formula  system  theory  remark  gain ΔN$_s$ in sphere-integrated s-state occupation, referenced to the same atom in the defect-free system
non-crystalline InGaZnO$_4$  Zn atom (with a share of the trapped electrons; neighbours O at 1.99, 2.04, 2.04 and 2.19 Å; nearest metal In at 2.67 Å; 2.19 Å from the defect) at an O vacancy holding one H (charge -1; as H on metal; the missing O was bonded to 2 In, 1 Ga and 1 Zn; nearest metals In at 2.1 Å, Ga at 2.1 Å, Zn at 2.2 Å, In at 2.3 Å and Zn at 3.3 Å)  r2SCAN  a learned potential made the glass; it may ionize in a larger cell; metals trap two of the electrons, and in HSE06 such forms are almost never as stable as charge +1  0.06